* gas-phase exchange SiH2Cl2 + Si(CH3)3(N(CH3)2) = SiHCl2N(CH3)2 + SiH(CH3)3: transition-state theory with Eckart tunneling on r2SCAN-D4//ωB97X-D3(BJ) (remark: not checked against measurements; part of the path wasn't followed, so the barrier may be higher) log10 k at 100 °C (high-pressure limit, k in cm³ molecule⁻¹ s⁻¹) -29.2, log10 k at 200 °C (high-pressure limit, k in cm³ molecule⁻¹ s⁻¹) -26.5, log10 k at 300 °C (high-pressure limit, k in cm³ molecule⁻¹ s⁻¹) -24.8, log10 k at 400 °C (high-pressure limit, k in cm³ molecule⁻¹ s⁻¹) -23.5
* gas-phase reaction Mo(MeCp)(CO)(NO) + Si(CH3)(OSiH3)3 → Mo(Si(OSiH3)3)(MeCp)(CH3)(CO)(NO), second reactant: a molecular model of a methyl; surface modeled: a low-k organosilicate: transition-state theory with Eckart tunneling on PBE0-D3(BJ)//ωB97X-D3(BJ) (remark: not checked against measurements; part of the path wasn't followed, so the barrier may be higher; overstated, as the saddle lies below the reactants; the pair may be trapped as a complex) log10 k at 100 °C (high-pressure limit, k in cm³ molecule⁻¹ s⁻¹) -15.8, log10 k at 200 °C (high-pressure limit, k in cm³ molecule⁻¹ s⁻¹) -16.1, log10 k at 300 °C (high-pressure limit, k in cm³ molecule⁻¹ s⁻¹) -16.3, log10 k at 400 °C (high-pressure limit, k in cm³ molecule⁻¹ s⁻¹) -16.3
* Rh(CH2CHCH2)(CO) + HF → RhH(CH2CHCH2)F(CO) (gas phase, oxidative addition): transition-state theory with Eckart tunneling on PBE0-D3(BJ)//ωB97X-D3(BJ) (remark: the same calculation in ωB97M-V missed its lab check on rates; may be far slower at low pressure) log10 k at 100 °C (high-pressure limit, k in cm³ molecule⁻¹ s⁻¹) -18.5, log10 k at 200 °C (high-pressure limit, k in cm³ molecule⁻¹ s⁻¹) -17.4, log10 k at 300 °C (high-pressure limit, k in cm³ molecule⁻¹ s⁻¹) -16.6, log10 k at 400 °C (high-pressure limit, k in cm³ molecule⁻¹ s⁻¹) -16.1
* vapor-phase abstraction reaction of SiCl(CH3)3 with chlorine atoms producing SiCl(CH2)(CH3)2 and HCl: transition-state theory with Eckart tunneling on r2SCAN-D4//ωB97X-D3(BJ) log10 k at 100 °C (high-pressure limit, k in cm³ molecule⁻¹ s⁻¹) -9.4, log10 k at 200 °C (high-pressure limit, k in cm³ molecule⁻¹ s⁻¹) -9.3, log10 k at 300 °C (high-pressure limit, k in cm³ molecule⁻¹ s⁻¹) -9.3, log10 k at 400 °C (high-pressure limit, k in cm³ molecule⁻¹ s⁻¹) -9.3
* reaction of Sn(CH3)2(OH)2 with H2O to form Sn(CH3)(OH)3 and CH4 in the gas phase: transition-state theory with Eckart tunneling on ωB97M-V//ωB97X-D3(BJ) (remark: this method missed its lab check on rates) log10 k at 100 °C (high-pressure limit, k in cm³ molecule⁻¹ s⁻¹) -31.5, log10 k at 200 °C (high-pressure limit, k in cm³ molecule⁻¹ s⁻¹) -28.0, log10 k at 300 °C (high-pressure limit, k in cm³ molecule⁻¹ s⁻¹) -25.5, log10 k at 400 °C (high-pressure limit, k in cm³ molecule⁻¹ s⁻¹) -23.8
* B(CH3)3 + SiH3N(CH3)2 → B(CH3)2(N(CH3)2) + SiH3CH3 ligand-transfer reaction in the gas phase: transition-state theory with Eckart tunneling on ωB97M-V//ωB97X-D3(BJ) (remark: not checked against measurements) log10 k at 100 °C (high-pressure limit, k in cm³ molecule⁻¹ s⁻¹) -29.3, log10 k at 200 °C (high-pressure limit, k in cm³ molecule⁻¹ s⁻¹) -26.6, log10 k at 300 °C (high-pressure limit, k in cm³ molecule⁻¹ s⁻¹) -24.8, log10 k at 400 °C (high-pressure limit, k in cm³ molecule⁻¹ s⁻¹) -23.5
* the gas-phase protolysis Mo(CH3O)Cl3 + CH3OH → Mo(CH3O)2Cl2 + HCl: transition-state theory with Eckart tunneling on PW6B95-D3(BJ)//ωB97X-D3(BJ) (remark: the same calculation in ωB97M-V missed its lab check on rates; overstated, as the saddle lies below the reactants) log10 k at 100 °C (high-pressure limit, k in cm³ molecule⁻¹ s⁻¹) -14.3, log10 k at 200 °C (high-pressure limit, k in cm³ molecule⁻¹ s⁻¹) -14.4, log10 k at 300 °C (high-pressure limit, k in cm³ molecule⁻¹ s⁻¹) -14.4, log10 k at 400 °C (high-pressure limit, k in cm³ molecule⁻¹ s⁻¹) -14.4
* protolysis of V(N(CH3)2)4 by CH3OH in the gas phase, giving V(N(CH3)2)3(CH3O) and HN(CH3)2: transition-state theory with Eckart tunneling on PW6B95-D3(BJ)//ωB97X-D3(BJ) (remark: the same calculation in ωB97M-V missed its lab check on rates) log10 k at 100 °C (high-pressure limit, k in cm³ molecule⁻¹ s⁻¹) -17.6, log10 k at 200 °C (high-pressure limit, k in cm³ molecule⁻¹ s⁻¹) -17.0, log10 k at 300 °C (high-pressure limit, k in cm³ molecule⁻¹ s⁻¹) -16.6, log10 k at 400 °C (high-pressure limit, k in cm³ molecule⁻¹ s⁻¹) -16.3
* reaction of IrCl3 with HCOOH to form Ir(HCOO)Cl2 and HCl in the gas phase: transition-state theory with Eckart tunneling on r2SCAN-D4//ωB97X-D3(BJ) (remark: the same calculation in ωB97M-V missed its lab check on rates; overstated, as the saddle lies below the reactants; strong spin-orbit coupling is left out) log10 k at 100 °C (high-pressure limit, k in cm³ molecule⁻¹ s⁻¹) -13.5, log10 k at 200 °C (high-pressure limit, k in cm³ molecule⁻¹ s⁻¹) -13.7, log10 k at 300 °C (high-pressure limit, k in cm³ molecule⁻¹ s⁻¹) -13.8, log10 k at 400 °C (high-pressure limit, k in cm³ molecule⁻¹ s⁻¹) -13.9
* the gas-phase ligand exchange Sn(CH3)3Cl + Al(CH3)3 → Sn(CH3)4 + Al(CH3)2Cl: transition-state theory with Eckart tunneling on PBE0-D3(BJ)//ωB97X-D3(BJ) (remark: not checked against measurements) log10 k at 100 °C (high-pressure limit, k in cm³ molecule⁻¹ s⁻¹) -17.5, log10 k at 200 °C (high-pressure limit, k in cm³ molecule⁻¹ s⁻¹) -17.0, log10 k at 300 °C (high-pressure limit, k in cm³ molecule⁻¹ s⁻¹) -16.6, log10 k at 400 °C (high-pressure limit, k in cm³ molecule⁻¹ s⁻¹) -16.3
* silylation channel of the gas-phase VCl4 + SiH4 reaction leading to V(SiH3)Cl3 + HCl: transition-state theory with Eckart tunneling on PBE0-D3(BJ)//ωB97X-D3(BJ) (remark: not checked against measurements) log10 k at 100 °C (high-pressure limit, k in cm³ molecule⁻¹ s⁻¹) -32.1, log10 k at 200 °C (high-pressure limit, k in cm³ molecule⁻¹ s⁻¹) -27.9, log10 k at 300 °C (high-pressure limit, k in cm³ molecule⁻¹ s⁻¹) -25.1, log10 k at 400 °C (high-pressure limit, k in cm³ molecule⁻¹ s⁻¹) -23.1
* reaction of W(NH2)2Br3 with NH3 to form W(NH2)3Br2 and HBr in the gas phase: transition-state theory with Eckart tunneling on r2SCAN-D4//ωB97X-D3(BJ) (remark: the same calculation in ωB97M-V missed its lab check on rates; strong spin-orbit coupling is left out) log10 k at 100 °C (high-pressure limit, k in cm³ molecule⁻¹ s⁻¹) -14.5, log10 k at 200 °C (high-pressure limit, k in cm³ molecule⁻¹ s⁻¹) -13.9, log10 k at 300 °C (high-pressure limit, k in cm³ molecule⁻¹ s⁻¹) -13.7, log10 k at 400 °C (high-pressure limit, k in cm³ molecule⁻¹ s⁻¹) -13.6
* the gas-phase ligand exchange Nb(CH3)3Cl2 + SiH3N(CH3)2 → Nb(N(CH3)2)(CH3)3Cl + SiH3Cl: transition-state theory with Eckart tunneling on PW6B95-D3(BJ)//ωB97X-D3(BJ) (remark: not checked against measurements) log10 k at 100 °C (high-pressure limit, k in cm³ molecule⁻¹ s⁻¹) -25.2, log10 k at 200 °C (high-pressure limit, k in cm³ molecule⁻¹ s⁻¹) -23.3, log10 k at 300 °C (high-pressure limit, k in cm³ molecule⁻¹ s⁻¹) -22.1, log10 k at 400 °C (high-pressure limit, k in cm³ molecule⁻¹ s⁻¹) -21.1
* reaction of GeCl4 with CH3CH(CH3)OH to form GeCl3OCH(CH3)2 and HCl in the gas phase: transition-state theory with Eckart tunneling on ωB97M-V//ωB97X-D3(BJ) (remark: this method missed its lab check on rates) log10 k at 100 °C (high-pressure limit, k in cm³ molecule⁻¹ s⁻¹) -23.5, log10 k at 200 °C (high-pressure limit, k in cm³ molecule⁻¹ s⁻¹) -21.7, log10 k at 300 °C (high-pressure limit, k in cm³ molecule⁻¹ s⁻¹) -20.6, log10 k at 400 °C (high-pressure limit, k in cm³ molecule⁻¹ s⁻¹) -19.7
* the gas-phase protolysis TiCl2F2 + HF → TiClF3 + HCl: transition-state theory with Eckart tunneling on r2SCAN-D4//ωB97X-D3(BJ) (remark: the same calculation in ωB97M-V missed its lab check on rates) log10 k at 100 °C (high-pressure limit, k in cm³ molecule⁻¹ s⁻¹) -14.5, log10 k at 200 °C (high-pressure limit, k in cm³ molecule⁻¹ s⁻¹) -14.2, log10 k at 300 °C (high-pressure limit, k in cm³ molecule⁻¹ s⁻¹) -14.0, log10 k at 400 °C (high-pressure limit, k in cm³ molecule⁻¹ s⁻¹) -13.8
* Pt(CH2CHCH2)2 + CH4 → PtH(CH2CHCH2)2(CH3) (gas phase, oxidative addition): transition-state theory with Eckart tunneling on PW6B95-D3(BJ)//ωB97X-D3(BJ) (remark: the same calculation in ωB97M-V missed its lab check on rates; may be far slower at low pressure) log10 k at 100 °C (high-pressure limit, k in cm³ molecule⁻¹ s⁻¹) -39.6, log10 k at 200 °C (high-pressure limit, k in cm³ molecule⁻¹ s⁻¹) -33.9, log10 k at 300 °C (high-pressure limit, k in cm³ molecule⁻¹ s⁻¹) -30.1, log10 k at 400 °C (high-pressure limit, k in cm³ molecule⁻¹ s⁻¹) -27.4
* gas-phase ligand exchange Sc(acac)3 + BH3 → ScH(acac)2 + BH2OC(CH3)(CHC(CH3)(O)), acac: acetylacetonate: transition-state theory with Eckart tunneling on PW6B95-D3(BJ)//ωB97X-D3(BJ) (remark: not checked against measurements) log10 k at 100 °C (high-pressure limit, k in cm³ molecule⁻¹ s⁻¹) -27.4, log10 k at 200 °C (high-pressure limit, k in cm³ molecule⁻¹ s⁻¹) -24.6, log10 k at 300 °C (high-pressure limit, k in cm³ molecule⁻¹ s⁻¹) -22.8, log10 k at 400 °C (high-pressure limit, k in cm³ molecule⁻¹ s⁻¹) -21.4
* reaction of Hf(CH3O)2(OH)2 with H2O to form Hf(CH3O)(OH)3 and CH3OH in the gas phase: transition-state theory with Eckart tunneling on r2SCAN-D4//ωB97X-D3(BJ) (remark: the same calculation in ωB97M-V missed its lab check on rates; overstated, as the saddle lies below the reactants) log10 k at 100 °C (high-pressure limit, k in cm³ molecule⁻¹ s⁻¹) -11.6, log10 k at 200 °C (high-pressure limit, k in cm³ molecule⁻¹ s⁻¹) -12.1, log10 k at 300 °C (high-pressure limit, k in cm³ molecule⁻¹ s⁻¹) -12.4, log10 k at 400 °C (high-pressure limit, k in cm³ molecule⁻¹ s⁻¹) -12.6
* gas-phase protolysis Pt(acac)2 + (CH3)3CNH2 → Pt((CH3)3CNH)(acac) + Hacac, Hacac: acetylacetone (enol), acac: acetylacetonate: transition-state theory with Eckart tunneling on PBE0-D3(BJ)//ωB97X-D3(BJ) (remark: the same calculation in ωB97M-V missed its lab check on rates) log10 k at 100 °C (high-pressure limit, k in cm³ molecule⁻¹ s⁻¹) -27.3, log10 k at 200 °C (high-pressure limit, k in cm³ molecule⁻¹ s⁻¹) -24.4, log10 k at 300 °C (high-pressure limit, k in cm³ molecule⁻¹ s⁻¹) -22.8, log10 k at 400 °C (high-pressure limit, k in cm³ molecule⁻¹ s⁻¹) -21.7
* reaction of SiCl2(OCH3)2 with CH3OH to form SiCl(OCH3)3 and HCl in the gas phase: transition-state theory with Eckart tunneling on CCSD(T)//ωB97X-D3(BJ) (remark: the same calculation in ωB97M-V missed its lab check on rates; part of the path wasn't followed, so the barrier may be higher) log10 k at 100 °C (high-pressure limit, k in cm³ molecule⁻¹ s⁻¹) -24.0, log10 k at 200 °C (high-pressure limit, k in cm³ molecule⁻¹ s⁻¹) -22.1, log10 k at 300 °C (high-pressure limit, k in cm³ molecule⁻¹ s⁻¹) -20.8, log10 k at 400 °C (high-pressure limit, k in cm³ molecule⁻¹ s⁻¹) -19.8
* gas-phase reaction C6H5NH2 + SiCl(OSiH3)3 → HCl + Si(OSiH3)3(NHC6H5), second reactant: a molecular model of a chloride; surface modeled: silica: transition-state theory with Eckart tunneling on PBE0-D3(BJ)//ωB97X-D3(BJ) (remark: not checked against measurements) log10 k at 100 °C (high-pressure limit, k in cm³ molecule⁻¹ s⁻¹) -23.3, log10 k at 200 °C (high-pressure limit, k in cm³ molecule⁻¹ s⁻¹) -22.0, log10 k at 300 °C (high-pressure limit, k in cm³ molecule⁻¹ s⁻¹) -21.1, log10 k at 400 °C (high-pressure limit, k in cm³ molecule⁻¹ s⁻¹) -20.5
* gas-phase protolysis Ni(CH2CHCH2)Cp + HBr → Ni(CH2CHCH2)Br + CpH: transition-state theory with Eckart tunneling on r2SCAN-D4//ωB97X-D3(BJ) (remark: the same calculation in ωB97M-V missed its lab check on rates) log10 k at 100 °C (high-pressure limit, k in cm³ molecule⁻¹ s⁻¹) -17.3, log10 k at 200 °C (high-pressure limit, k in cm³ molecule⁻¹ s⁻¹) -16.5, log10 k at 300 °C (high-pressure limit, k in cm³ molecule⁻¹ s⁻¹) -15.9, log10 k at 400 °C (high-pressure limit, k in cm³ molecule⁻¹ s⁻¹) -15.5
* gas-phase protolysis NbH3Cp2 + HCOOH → NbH3(HCOO)Cp + CpH: transition-state theory with Eckart tunneling on r2SCAN-D4//ωB97X-D3(BJ) (remark: the same calculation in ωB97M-V missed its lab check on rates; part of the path wasn't followed, so the barrier may be higher) log10 k at 100 °C (high-pressure limit, k in cm³ molecule⁻¹ s⁻¹) -32.4, log10 k at 200 °C (high-pressure limit, k in cm³ molecule⁻¹ s⁻¹) -28.5, log10 k at 300 °C (high-pressure limit, k in cm³ molecule⁻¹ s⁻¹) -25.9, log10 k at 400 °C (high-pressure limit, k in cm³ molecule⁻¹ s⁻¹) -24.1
* ligand-exchange pathway from GeCl4 + In(CH3)3 to GeCl3CH3 + In(CH3)2Cl in the gas phase: transition-state theory with Eckart tunneling on PBE0-D3(BJ)//ωB97X-D3(BJ) (remark: not checked against measurements) log10 k at 100 °C (high-pressure limit, k in cm³ molecule⁻¹ s⁻¹) -24.8, log10 k at 200 °C (high-pressure limit, k in cm³ molecule⁻¹ s⁻¹) -22.8, log10 k at 300 °C (high-pressure limit, k in cm³ molecule⁻¹ s⁻¹) -21.5, log10 k at 400 °C (high-pressure limit, k in cm³ molecule⁻¹ s⁻¹) -20.6
* gas-phase protolysis Ru(MeCp)2 + HCl → Ru(MeCp)Cl + MeCpH, MeCpH: 1-methylcyclopentadiene: transition-state theory with Eckart tunneling on ωB97M-V//ωB97X-D3(BJ) (remark: this method missed its lab check on rates) log10 k at 100 °C (high-pressure limit, k in cm³ molecule⁻¹ s⁻¹) -33.3, log10 k at 200 °C (high-pressure limit, k in cm³ molecule⁻¹ s⁻¹) -28.8, log10 k at 300 °C (high-pressure limit, k in cm³ molecule⁻¹ s⁻¹) -26.0, log10 k at 400 °C (high-pressure limit, k in cm³ molecule⁻¹ s⁻¹) -24.1
* the gas-phase protolysis NiCl2 + HI → NiClI + HCl: transition-state theory with Eckart tunneling on PW6B95-D3(BJ)//ωB97X-D3(BJ) (remark: the same calculation in ωB97M-V missed its lab check on rates; overstated, as the saddle lies below the reactants) log10 k at 100 °C (high-pressure limit, k in cm³ molecule⁻¹ s⁻¹) -9.6, log10 k at 200 °C (high-pressure limit, k in cm³ molecule⁻¹ s⁻¹) -9.6, log10 k at 300 °C (high-pressure limit, k in cm³ molecule⁻¹ s⁻¹) -9.7, log10 k at 400 °C (high-pressure limit, k in cm³ molecule⁻¹ s⁻¹) -9.9
* reaction of WCl2F3 with HF to form WClF4 and HCl in the gas phase: transition-state theory with Eckart tunneling on PW6B95-D3(BJ)//ωB97X-D3(BJ) (remark: the same calculation in ωB97M-V missed its lab check on rates; overstated, as the saddle lies below the reactants; strong spin-orbit coupling is left out) log10 k at 100 °C (high-pressure limit, k in cm³ molecule⁻¹ s⁻¹) -12.1, log10 k at 200 °C (high-pressure limit, k in cm³ molecule⁻¹ s⁻¹) -12.4, log10 k at 300 °C (high-pressure limit, k in cm³ molecule⁻¹ s⁻¹) -12.6, log10 k at 400 °C (high-pressure limit, k in cm³ molecule⁻¹ s⁻¹) -12.7
* silylation channel of the gas-phase MoOF4 + SiH2Cl2 reaction leading to MoO(SiHCl2)F3 + HF: transition-state theory with Eckart tunneling on PW6B95-D3(BJ)//ωB97X-D3(BJ) (ωB97X-V for some structures) (remark: not checked against measurements) log10 k at 100 °C (high-pressure limit, k in cm³ molecule⁻¹ s⁻¹) -40.6, log10 k at 200 °C (high-pressure limit, k in cm³ molecule⁻¹ s⁻¹) -35.1, log10 k at 300 °C (high-pressure limit, k in cm³ molecule⁻¹ s⁻¹) -31.4, log10 k at 400 °C (high-pressure limit, k in cm³ molecule⁻¹ s⁻¹) -28.8
* the gas-phase ligand exchange MoOF4 + SiH2I2 → MoOF3I + SiH2FI: transition-state theory with Eckart tunneling on r2SCAN-D4//ωB97X-D3(BJ) (remark: not checked against measurements; part of the path wasn't followed, so the barrier may be higher) log10 k at 100 °C (high-pressure limit, k in cm³ molecule⁻¹ s⁻¹) -22.2, log10 k at 200 °C (high-pressure limit, k in cm³ molecule⁻¹ s⁻¹) -20.7, log10 k at 300 °C (high-pressure limit, k in cm³ molecule⁻¹ s⁻¹) -19.6, log10 k at 400 °C (high-pressure limit, k in cm³ molecule⁻¹ s⁻¹) -18.9
* ligand-exchange pathway from IrCl3 + SiH(CH3)3 to IrHCl2 + SiCl(CH3)3 in the gas phase: transition-state theory with Eckart tunneling on r2SCAN-D4//ωB97X-D3(BJ) (remark: not checked against measurements; in ωB97M-V at 300 °C it's limited by collisions, so only an upper bound; overstated, as the saddle lies below the reactants; strong spin-orbit coupling is left out) log10 k at 100 °C (high-pressure limit, k in cm³ molecule⁻¹ s⁻¹) -9.5, log10 k at 200 °C (high-pressure limit, k in cm³ molecule⁻¹ s⁻¹) -9.5, log10 k at 300 °C (high-pressure limit, k in cm³ molecule⁻¹ s⁻¹) -9.5, log10 k at 400 °C (high-pressure limit, k in cm³ molecule⁻¹ s⁻¹) -9.4
* reaction of WHBr4 with H2 to form WH2Br3 and HBr in the gas phase: transition-state theory with Eckart tunneling on ωB97M-V//ωB97X-D3(BJ) (ωB97X-V for some structures) (remark: this method missed its lab check on rates; strong spin-orbit coupling is left out) log10 k at 100 °C (high-pressure limit, k in cm³ molecule⁻¹ s⁻¹) -24.0, log10 k at 200 °C (high-pressure limit, k in cm³ molecule⁻¹ s⁻¹) -21.4, log10 k at 300 °C (high-pressure limit, k in cm³ molecule⁻¹ s⁻¹) -19.7, log10 k at 400 °C (high-pressure limit, k in cm³ molecule⁻¹ s⁻¹) -18.5
* gas-phase protonolysis Si(CH3)3(N(CH3)2) + PH3 → CH3Si(CH3)2PH2 + HN(CH3)2: transition-state theory with Eckart tunneling on r2SCAN-D4//ωB97X-D3(BJ) (remark: the same calculation in ωB97M-V missed its lab check on rates) log10 k at 100 °C (high-pressure limit, k in cm³ molecule⁻¹ s⁻¹) -33.9, log10 k at 200 °C (high-pressure limit, k in cm³ molecule⁻¹ s⁻¹) -29.7, log10 k at 300 °C (high-pressure limit, k in cm³ molecule⁻¹ s⁻¹) -26.9, log10 k at 400 °C (high-pressure limit, k in cm³ molecule⁻¹ s⁻¹) -25.0